| formula | space group | theory | remark | Th$_2$Zn–La$_2$Zn mixing energy (I4/mcm endmembers as reference) [meV/atom] |
|---|---|---|---|---|
| LaThZn | Ima2 | TPSS | doubtful: it includes the strain energy of another functional's geometry | 42.43 |